NaGdRhH6 (F-43m, no. 216) | r²SCAN | permittivity at 633 nm (ε1): 0.30 | permittivity at 633 nm (ε2): 2.8
Ag7S5 (C2/m, no. 12) | r²SCAN | permittivity at 633 nm (ε1): -1.1 | permittivity at 633 nm (ε2): 3.0
TaNbPd2B2 (Amm2, no. 38) | r²SCAN | permittivity at 633 nm (ε1): 8.0 | permittivity at 633 nm (ε2): 24
La2YMg5 (I4/mmm) | r²SCAN | permittivity at 633 nm (ε1): -5.0 | permittivity at 633 nm (ε2): 20
Sc3RhPt2 (Cmmm) | r²SCAN | permittivity at 633 nm (ε1): -7.1 | permittivity at 633 nm (ε2): 7.9
Sr2RhGe (R3m, no. 160) | r2SCAN+rVV10 | permittivity at 633 nm (ε1): -2.9 | permittivity at 633 nm (ε2): 6.1
Pd4Pt3 (C2/m) | r²SCAN | permittivity at 633 nm (ε1): -21 | permittivity at 633 nm (ε2): 22
Y2ScAlN (P4/mmm) | r²SCAN | permittivity at 633 nm (ε1): 11 | permittivity at 633 nm (ε2): 25